HSE06 + Boltzmann transport with a constant mean free path predicts that LaB2C2 (space group P4/mbm) (r2SCAN structure) (remark: the same calculation in r2SCAN missed its lab check) has an apparent carrier conc. n_Hall at 295 K (from magnitude of avg. R_H) of 2.13 ×10²² cm⁻³ and a Hall mobility per nm of mean free path at 295 K of 1.74 cm² V⁻¹ s⁻¹. r2SCAN + SOC + Boltzmann transport with a constant mean free path gives YPdGa (space group Pnma) (r2SCAN structure, axes b < a < c) (remark: the same calculation in r2SCAN missed its lab check) an apparent carrier conc. n_Hall at 295 K (from magnitude of avg. R_H) of 5.77 ×10²² cm⁻³ and a Hall mobility per nm of mean free path at 295 K of 0.671 cm² V⁻¹ s⁻¹. HSE06 + Boltzmann transport with a constant mean free path predicts that Y₃Ge₅ (space group No. 43) (relaxed using the r2SCAN functional, a the shortest axis and b the longest) (remark: the same calculation in r2SCAN missed its lab check; so anisotropic that a polycrystal's value can lie far from the mean) has an apparent carrier conc. n_Hall at 295 K (from magnitude of avg. R_H) of 0.936 ×10²² cm⁻³ and a Hall mobility per nm of mean free path at 295 K of 2.18 cm² V⁻¹ s⁻¹. PBEsol + Boltzmann transport with a constant mean free path predicts that Ta₅As₄ (space group No. 87) (at the r2SCAN equilibrium geometry) (remark: the same calculation in r2SCAN missed its lab check; so anisotropic that a polycrystal's value can lie far from the mean) has an apparent carrier conc. n_Hall at 295 K (from magnitude of avg. R_H) of 1.29 ×10²² cm⁻³ and a Hall mobility per nm of mean free path at 295 K of 1.67 cm² V⁻¹ s⁻¹. LAK + Boltzmann transport with a constant mean free path predicts that SrNi₃Ge₂ (space group No. 194) (at the r2SCAN equilibrium geometry) (remark: the same calculation in r2SCAN missed its lab check; so anisotropic that a polycrystal's value can lie far from the mean) has an apparent carrier conc. n_Hall at 295 K (from magnitude of avg. R_H) of 2.09 ×10²² cm⁻³ and a Hall mobility per nm of mean free path at 295 K of 2.27 cm² V⁻¹ s⁻¹. PBEsol + Boltzmann transport with a constant mean free path gives A15 Mo₃Pt (at the r2SCAN equilibrium geometry) (remark: the same calculation in r2SCAN missed its lab check; the lattice has imaginary phonons at 295 K in one or more functionals) an apparent carrier conc. n_Hall at 295 K (from magnitude of avg. R_H) of 15.9 ×10²² cm⁻³ and a Hall mobility per nm of mean free path at 295 K of 0.427 cm² V⁻¹ s⁻¹. PBEsol + Boltzmann transport with a constant mean free path predicts that CrSi2-type tantalum digermanide (at the r2SCAN equilibrium geometry) (remark: the same calculation in r2SCAN missed its lab check) has an apparent carrier conc. n_Hall at 295 K (from magnitude of avg. R_H) of 1.59 ×10²² cm⁻³ and a Hall mobility per nm of mean free path at 295 K of 2.27 cm² V⁻¹ s⁻¹. HSE06 + Boltzmann transport with a constant mean free path gives Hf₅Sn₄ (space group No. 193) (at the r2SCAN equilibrium geometry) (remark: the same calculation in r2SCAN missed its lab check; so anisotropic that a polycrystal's value can lie far from the mean) an apparent carrier conc. n_Hall at 295 K (from magnitude of avg. R_H) of 1.95 ×10²² cm⁻³ and a Hall mobility per nm of mean free path at 295 K of 1.42 cm² V⁻¹ s⁻¹.